strontium iridium cobalt boride (SrIrCoB2) (space group I-4m2), (100)-oriented surface, 5.6 Å slab by BEEF-vdW → density of states within about 0.2 eV of the Fermi level 0.567 states/eV per atom
zirconium tantalum sulfide (Zr2TaS6), neutral missing S atom (next to 2 Ta and 1 Zr) in a sheet, 27-atom supercell by GGA-PBEsol → work function 5.3 eV
Cd4HgS4Se (space group Cm), neutral S vacancy (site 1 of 4), 30-atom cell, from the pure elements by LDA → defect formation energy 2.8 eV
Sc-Zr-Al compound Sc2ZrAl6 (space group P6/mmm), Hf replacing Zr, 1/6 substitution by MACE-MPA-0 (machine-learned potential) → substitution energy 0.3 eV
Mo3Ir (space group Pm-3n), Bi substituting for Mo, 1 in 24 by LDA → density of states within about 0.4 eV of the Fermi level 1.048 states/eV per atom
dizinc stannate (Zn2SnO4) (space group Cmmm), (110)-oriented surface, 9.6 Å slab by GW (G0W0 from r2SCAN) → calculated smallest direct gap 3.890 eV
Ru-Co compound Ru2Co3, (001) surface slab, ≈13-Å-thick layer, film plane {110} in the underlying cubic frame by PBEsol+SOC → work function 4.6 eV
scandium vanadium chromium oxide (ScVCr2O6) (space group R3) by r2SCAN+rVV10 → largest spin moment on one atom 2.538 μB
yttrium scandium indium nitride (YSc3In2N6) (space group C2), neutral missing Sc atom (site 3 of 3), 36-atom simulation cell, with respect to the elemental phases by GGA-PBEsol (remark: doubtful) → defect formation energy 9.3 eV
Mg-Ti-Sn compound Mg2TiSn (space group P4/mmm), neutral Ti-on-Mg antisite, 32-atom supercell by HISS → density of states within about 0.4 eV of the Fermi level 0.386 states/eV per atom
NaBaAgSnSe4 (space group I-4), (100)-oriented surface, 3.7 Å slab by N12-SX (remark: doubtful: it includes the strain energy of another functional's geometry) → surface energy 0.2 J/m²
Sr2SbBr (space group I41/amd), (101)-oriented surface, 17.5 Å slab by HSE → mean distance to the nearest neighbour 3.200 Å, distance between the film's outermost nuclei 16.01 Å, shortest distance between two atoms 3.080 Å
hafnium zirconium niobium sulfide (HfZrNb2S8) (space group C2/m) by rVV10 → density of states within about 0.4 eV of the Fermi level 0.387 states/eV per atom
Ti-Au-Zn compound TiAuZn2 (space group P4/mmm) by SOGGA → density of states within about 0.4 eV of the Fermi level 0.844 states/eV per atom
MgY4Ga3 (space group P4/mmm), Cd substituting for Mg, 1 in 4 by r2SCAN+SOC → density of states within about 0.4 eV of the Fermi level 0.506 states/eV per atom
Ba-Mg-Ag-Zn compound BaMg2Ag4Zn (space group R-3m), (11-20)-oriented surface, 9.2 Å slab by HSE → calculated band gap 0.0 eV